Compound & Space group & Case & Theory & Result \\
\hline
HfSc2Cu3Al6 intermetallic & C2/m & - & r²SCAN+SOC & average volume per atom 16.0 Å^3/atom \\
hafnium vanadium carbide HfV3C4 & Pm-3m & - & HSE06 & formation energy -0.51 eV/atom \\
HfZr4Cu intermetallic & P4/mmm & - & PBEsol & formation energy -0.04 eV/atom \\
ordered Hf0.5Ti0.5Au & P4mm & under biaxial strain of -2.25% in the (001) plane & r²SCAN+D3(BJ)-ATM & density of electronic states g(E) within roughly 0.2 eV on either side of the Fermi level 0.477 states/eV per atom; mean magnitude of the group velocity on the Fermi surface 4.756 10⁵ m/s; strain energy 11.15 meV atom⁻¹; mean biaxial stress (tension positive) -4.281 GPa \\